DFT results

gas-phase ion-pair formation e⁻ + MoOCl(NEtMe) → MoOCl⁻ + NEtMe⁺ (rearranged) + e⁻
functional: PBE0-D3(BJ)//ωB97X-D3(BJ)
remark: not checked against measurements; a ground state's spin is unsure
thermochemical threshold E$_{th}$(0 K): 7.28 eV

β-ZrF$_4$(100) bearing one additional ZrF$_4$ unit, reaction Zr(C2H5)3* + F* → ZrF(C2H5)3(g) at the added Zr atom (originally bonded to 6 F), 1.54 nm² cell
functional: rev-vdW-DF2//r2SCAN+rVV10
remark: not checked against measurements
energy required for desorption of the etch product: 1.48 eV

amorphous In-Ga-Zn oxide (In:Ga:Zn = 2:1:2), Zn atom (neighbours O at 1.93, 1.98 and 1.98 Å; nearest metal Ga at 2.85 Å; 1.85 Å from the defect) with the most spin in its sphere at an O vacancy (charge +1; the missing O was bonded to 1 In, 1 Ga and 1 Zn; nearest metals Zn at 1.8 Å, In at 1.9 Å, Ga at 2.4 Å, Zn at 3.0 Å and In at 3.3 Å)
functional: LAK on r2SCAN geometries
remark: a learned potential made the glass; this form is never the stable one in HSE06
atomic s spin population ρ$_s$ in the PAW sphere: 0.065 electrons
on-site p spin magnetisation within the PAW radius: 0.058 electrons
net spin of d character in the atom's projector augmented-wave sphere: -0.002 electrons

amorphous In-Ga mixed oxide with a molar In-to-Ga ratio of 1:1, In atom (neighbours O at 2.00, 2.02, 2.10 and 2.14 Å; nearest metal In at 3.19 Å), defect-free, quenched sample 4
functional: r2SCAN meta-GGA
remark: not checked against measurements; a learned potential made the glass
initial-state indium 1s core-electron binding energy minus its mean value in the film without defects: -0.49 eV

bare α-Al2O3(0001), O atom (bonded to C and Ti, and to Al of the surface; one of 3 alike) of intact adsorbed Ti(OiPr)4, coverage 0.73 per nm²
functional: HSE06 ΔSCF on r2SCAN+rVV10 geometries
remark: not checked against measurements
core-level O 1s binding-energy shift (relative to O bonded to C and Ti in gaseous Ti(OiPr)4): 0.57 eV

Hf in place of one Rh atom 4.5 Å below the stepped Rh(211) surface
functional: rev-vdW-DF2
remark: this method missed its lab check on pure metals
substitution energy of Hf for Rh relative to bulk Hf and bulk Rh: -2.25 eV

CaNi$_2$Si (space group P6$_3$/mmc, No. 194), r2SCAN structure
functional: r2SCAN + Boltzmann transport with a constant mean free path
remark: not checked against measurements
transverse orbital magnetoresistance Δρ/ρ at Bλ = 100 T nm (averaged over three axes): 2.0 %
transverse orbital magnetoresistance Δρ/ρ at Bλ = 1000 T nm (averaged over three axes): 25 %
longitudinal orbital MR (three-axis average, field × mean free path = 100 T nm): 1.2 %
longitudinal orbital MR (three-axis average, field × mean free path = 1000 T nm): 11 %

Si, N$_\text{Si}$ defect, in its lowest form at each charge
functional: DD-r2SCAN
transition level ε(0/-) measured from the VBM: 0.90 eV
shift per unit pressure of the (0/-1) defect level measured from the valence band edge, E$_T$ − E$_V$: -17 meV/GPa
pressure coefficient of E$_C$ − ε(0/-1): 0 meV/GPa

wurtzite AlN alloyed with Sr and Hf at 8.33% and 8.33% of the cation sites, respectively, stress-free, one quasi-random Al40Sr4Hf4N48 cell
functional: DFT-LDA
longitudinal sound velocity v$_{33}$^D: 8.44 km s⁻¹

rutile O$_2$Ti (space group P4$_2$/mnm, No. 136), Cu$_\text{Ti}$ defect
functional: G0W0 from r2SCAN + r2SCAN relaxation energies
remark: less sure for a partly filled d or f shell; the host's gap is unsure; a doubtful quasiparticle; not converged with the cell's size; not checked against measurements
transition level ε(2-/3-) measured from the VBM: 2.59 eV

bare Ru(0001), HfCl4 adsorbed on a full inhibitor layer of benzotriazole (bound by benzotriazole → C6H5N3*; 1.9 per nm²), less one molecule per cell,, 1.57 nm² cell, gas at 10 Pa
functional: transition-state theory on rev-vdW-DF2//r2SCAN+rVV10
remark: not checked against measurements; with estimated vibrations
log10 θ$_{mol}$,eq (fractional, non-reactive) at 250 °C: 0.0

a-SiO$_2$ (4.1 OH/nm²), reaction Mo(CO)6 → Mo(CO)5* + CO at a full inhibitor layer of CF3COOH (bound by CF3COOH + OH* → C2O2F3* + H2O; 3.4 per nm²), less one molecule per cell,, 1.45 nm² cell, gas at 10 Pa
functional: transition-state theory on r2SCAN+rVV10
remark: not checked against measurements; one patch of a glass that a learned potential made; the slab has a lower form; with estimated vibrations
log10 of the net rate per site in s⁻¹ at 150 °C, ignoring competing reactions: -10.1
log10 of the net rate per site in s⁻¹ at 250 °C, ignoring competing reactions: -8.2
log10 of the net rate per site in s⁻¹ at 350 °C, ignoring competing reactions: -6.9

gaseous CH3CH2CHCH2, 10 Pa in 100 Pa of N2
functional: unimolecular rate theory on ωB97M-V//PBE0-D3(BJ)
remark: this method missed its lab check on main-group rates; faster routes may be missing
log10 of an upper bound on the total one-step unimolecular decomposition rate in s⁻¹ at 100 °C: -25.6
log10 of an upper bound on the total one-step unimolecular decomposition rate in s⁻¹ at 200 °C: -16.2
log10 of an upper bound on the total one-step unimolecular decomposition rate in s⁻¹ at 300 °C: -10.2
log10 of an upper bound on the total one-step unimolecular decomposition rate in s⁻¹ at 400 °C: -5.9
minimum possible temperature for the overall single-step unimolecular decomposition rate to reach 0.01 s⁻¹: 535 °C

gaseous NbBr5, 10 Pa in 100 Pa of N2
functional: PBE0-D3(BJ)
remark: not checked against measurements
common logarithm of the equilibrium monomer content at 100 °C, as a fraction of formula units: 0.0
common logarithm of the equilibrium monomer content at 200 °C, as a fraction of formula units: 0.0
common logarithm of the equilibrium monomer content at 300 °C, as a fraction of formula units: 0.0
common logarithm of the equilibrium monomer content at 400 °C, as a fraction of formula units: 0.0

NTa (space group P$\bar{6}$m2, No. 187), vacancy-mediated Ag diffusion, on Ta's site, paired with a vacancy of Ta
functional: RPBE on r2SCAN geometries
remark: not checked against measurements; activation energies built on it missed their lab check
migration barrier within the (001) plane: 3.10 eV
upper bound on the barrier to 3D long-range migration, E$_m$: 4.26 eV
E$_{saddle}$,max (solute hops) − E$_{min}$ (solute–vacancy pair): 1.56 eV

glassy SiO_x at x = 1.5 (Si$_{44}$O$_{66}$ structural model), reaction Si-Si + NH3 → Si-NH2 + H-Si of one molecule with one Si-Si bond, at one 2.36 Å bond picked for a low product, with the attacked Si bonded to 2 O and 2 Si, and the leaving Si to 2 O and 2 Si at angles of 97°, 115° and 117° to the bond
functional: PBE0-D3(BJ) on r2SCAN+rVV10 geometries
remark: barely checked against measurements; the glass is a bond-switching model; other bonds change too; probably about 0.2 eV too low, to judge by coupled cluster on molecules
TS energy (relative to the isolated molecule and bare glass): 2.98 eV
activation energy E$_a$ from the lowest-energy pre-reaction state at the bond: 3.66 eV